Computed values

DFT-PBEsol predicts that InAs grown cation-first on Ga2AsSb that is strained by +1.5% has a magnitude of the barrier-layer strain εb of 1.85 %. DFT-PBEsol gives cation-first AlP/SiGe3 at −0.5% strain with Sb–Zn pairs a magnitude of the barrier-layer strain εb of 2.13 %. DFT-PBEsol predicts that the Al3InAs4-on-Ge7Sn stack (Ge7Sn strain +1%, anion-first sequence) has a magnitude of the barrier-layer strain εb of 1.09 %. DFT-PBEsol gives MgZnCd2Se4 on GaInAs2 at −2% strain, cation first a magnitude of the barrier-layer strain εb of 2.99 %. DFT-PBEsol predicts that In4P3As grown cation-first on GaInAs2 that is strained by +1% has a magnitude of the barrier-layer strain εb of 0.0335 %. DFT-PBEsol gives AlSb grown cation-first on AlGa3Sb4 that is strained by −0.6% a magnitude of the barrier-layer strain εb of 1.16 %. DFT-PBEsol gives Ga3InAs4 on GaAs at +0% strain, cation first a magnitude of the barrier-layer strain εb of 1.85 %. DFT-PBEsol predicts that In4P3As on In4As3Sb at +0.5% strain, cation first has a magnitude of the barrier-layer strain εb of 4.99 %. DFT-PBEsol predicts that AlGaAs2 grown cation-first on Ga4As3Sb that is strained by +0% has a magnitude of the barrier-layer strain εb of 1.86 %. DFT-PBEsol predicts that the Si3Ge/Si heterojunction with Al–P atom pairs and +1.5% strain in the Si has a magnitude of the barrier-layer strain εb of 0.387 %. DFT-PBEsol gives InP on InAs at −2.2% strain, anion first a magnitude of the barrier-layer strain εb of 1.28 %. DFT-PBEsol gives Al3GaAs4 on GaAs at −1.2% strain, cation first a magnitude of the barrier-layer strain εb of 1.40 %. DFT-PBEsol gives AlGaIn2As4 grown cation-first on AlGaAsSb that is strained by +0.25% a magnitude of the barrier-layer strain εb of 0.659 %. DFT-PBEsol predicts that ZnTe on GaInSb2 at +0.25% strain, cation first has a magnitude of the barrier-layer strain εb of 4.37 %. DFT-PBEsol predicts that AlInAs2 grown cation-first on Al3GaAs2Sb2 that is strained by −2% has a magnitude of the barrier-layer strain εb of 1.54 %. DFT-PBEsol predicts that MgCdTe2 grown cation-first on InAs that is strained by +0% has a magnitude of the barrier-layer strain εb of 5.84 %. DFT-PBEsol predicts that the CdS-on-GaAs stack (GaAs strain +0%, anion-first sequence) has a magnitude of the barrier-layer strain εb of 2.82 %. DFT-PBEsol predicts that Ga2In2As3Sb on InAs at −1.2% strain, cation first has a magnitude of the barrier-layer strain εb of 0.501 %. DFT-PBEsol predicts that AlGa3As4 grown cation-first on Ga3InAs4 that is strained by −1% has a magnitude of the barrier-layer strain εb of 0.800 %. DFT-PBEsol gives CdS grown cation-first on GaInAs2 that is strained by +0% a magnitude of the barrier-layer strain εb of 0.850 %. DFT-PBEsol gives Ga4As3Sb/Ge (cation-first stacking, ε_Ge = +1%) a magnitude of the barrier-layer strain εb of 0.715 %. DFT-PBEsol gives the In4P3As-on-In2PAs stack (In2PAs strain +0%, anion-first sequence) a magnitude of the barrier-layer strain εb of 0.881 %. DFT-PBEsol gives MgZnSe2 on GaAs at +0% strain, cation first a magnitude of the barrier-layer strain εb of 2.16 %. DFT-PBEsol predicts that Ga4AsSb3 on GaIn3As4 at +0.6% strain, anion first has a magnitude of the barrier-layer strain εb of 0.286 %. DFT-PBEsol gives AlSb grown cation-first on GaInPSb that is strained by +0% a magnitude of the barrier-layer strain εb of 2.78 %. DFT-PBEsol predicts that AlInP2 on Ga3InAs4 at −0.6% strain, cation first, with Si–Si pairs has a magnitude of the barrier-layer strain εb of 1.02 %. DFT-PBEsol gives Al2PAs grown cation-first on Ga2PAs that is strained by +0% a magnitude of the barrier-layer strain εb of 0.422 %. DFT-PBEsol predicts that the anion-first CdS-on-Ga3InAs4 heterostructure containing Ga–Te pairs at a strain of +0% has a magnitude of the barrier-layer strain εb of 0.983 %. DFT-PBEsol predicts that GaIn3P4 grown cation-first on GaAs that is strained by +0% has a magnitude of the barrier-layer strain εb of 1.87 %. DFT-PBEsol gives AlAs grown cation-first on GaAs that is strained by −1% a magnitude of the barrier-layer strain εb of 1.26 %. DFT-PBEsol gives In2PAs grown cation-first on AlGa3AsSb3 that is strained by +0% a magnitude of the barrier-layer strain εb of 0.436 %. DFT-PBEsol predicts that In4P3As grown cation-first on GaIn3As4 that is strained by +0% has a magnitude of the barrier-layer strain εb of 0.843 %.